Computed values

formula	space group	system	expt.	method	remark	result
Na1 O1 S1 Y1	#166	-	-	SevenNet-l3i5 (machine-learned potential)	-	bulk elastic modulus 55 GPa
Ge1 N8 Y6 Zn1	#111	-	-	PBEsol	without LO-TO splitting	ω_max(Γ) 634 cm-1
Mo1 Ta2 Zr1	#123	-	-	PBEsol	without LO-TO splitting	ω_max(Γ) 212 cm-1
D0a TiCu3	-	-3% axial strain along [010] at fixed cross-section	-	r2SCAN+D3(BJ)-ATM	-	density of states N(E) averaged over approximately E_F ± 0.2 eV 0.607 states/eV per atom; strain energy per atom 8.958 meV per atom; uniaxial stress (tension positive) -8.054 GPa
Al4 Pt1	#139	-	-	EAM (force field)	without LO-TO splitting	ω_max(Γ) 302 cm-1
Mo3 Nb1 Ta2	#166	in the unit cell of Hf2NbMo3	-	PBEsol	-	density of states N(E) averaged over approximately E_F ± 0.2 eV 0.743 states/eV per atom; polarization-averaged intraband plasma energy 4.171 eV; ab-plane unscreened plasma frequency 4.287 eV; intraband plasma energy for polarisation parallel to the c axis 3.928 eV; orientation-averaged ρλ product 12.81 10⁻¹⁶ Ω m²; (ρλ)_ab 12.45 10⁻¹⁶ Ω m²
H4 K4 S1 Se2 Te1	#8	-	-	optPBE-vdW	-	m_e* 0.38 m_e
Hf1 Mn6 Ti1 V4	#139	-	-	r2SCAN	doubtful	D_calc 7.215 g/cm^3; average nearest-neighbour interatomic distance 2.611 angstrom; lattice parameter along the a axis 4.264 angstrom; c-axis length 19.23 angstrom; average distance from Ti to its 14 nearest neighbors 2.956 angstrom; average distance from Hf to its 14 nearest neighbors 2.954 angstrom
B1 C1 In2 Zr4	#164	-	-	r2SCAN	-	D_calc 6.715 g/cm^3; average nearest-neighbour interatomic distance 2.553 angstrom; lattice parameter along the a axis 3.406 angstrom; c-axis length 15.19 angstrom; mean C-site bond distance (CN = 6) 2.320 angstrom
Au3 Nb1 S3 Te1	#160	-	-	LDA	-	orientationally averaged effective hole mass (harmonic average) 0.467 m_e
Pd1 Sb1 Se1	#31	-	Pd1 Sb1 Se1 (milotaite, P213): density 8.09 g/cm³ (calculated from X-ray cell)	r2SCAN	-	D_calc 7.555 g/cm^3; average nearest-neighbour interatomic distance 2.615 angstrom; lattice parameter along the a axis 4.045 angstrom; lattice parameter b 5.245 angstrom; c-axis length 6.364 angstrom; mean Pd-site bond distance (CN = 6) 2.654 angstrom
C3 Mo2 Nb1 W3	#156	-	-	LDA	doubtful: it includes the strain energy of another functional's geometry	formation energy from the elements -0.2 eV/atom
HgCd3Te4	I-42m	-	-	PBEsol	-	cell volume per atom 34 Å³ per atom
Au1 Cu4 Sc1	#216	-	-	PBEsol	-	cell volume per atom 13 Å³ per atom
Ag1 Au1 Pt2 Zr8	#139	-	-	HSE06	-	density of states N(E) averaged over approximately E_F ± 0.4 eV 0.465 states/eV per atom
In3 Ni3 Rh3 Sc1 Y2	#44	-	-	r2SCAN	without LO-TO splitting	ω_max(Γ) 236 cm-1
In3 Ti5	#65	-	-	HSE12s	-	cell volume per atom 19 Å³ per atom
Pt1 Ta2 Zr2	#139	-	-	r2SCAN	-	cell volume per atom 19 Å³ per atom
As1 Ga2 In3 P4	#44	-1% (001) biaxial strain	-	PBEsol	-	strain energy per atom 1.522 meV per atom; mean biaxial stress (tension positive) -1.041 GPa
A-type La2O3	-	[1-100] axis strained uniaxially by -0.75%	-	r2SCAN	-	strain energy per atom 0.264 meV per atom; uniaxial stress (tension positive) -0.683 GPa
Mg2PI	R3m	-	-	PBEsol	-	orientationally averaged effective hole mass (harmonic average) 0.445 m_e
Al1 As1 Ga3 Sb3	#6	-	-	PBEsol	-	cell volume per atom 27 Å³ per atom
Al1 As3 In3 P1	#160	[1-100] axis strained uniaxially by +1.5%	-	MACE-MPA-0 (machine-learned potential)	without LO-TO splitting	ω_max(Γ) 329 cm-1
As4 Ga4 In1 P1	#8	-	-	PET-OMAD-S (machine-learned potential)	-	polycrystalline shear wave velocity 2.580 km s⁻¹; Debye temperature from elastic constants 299.8 K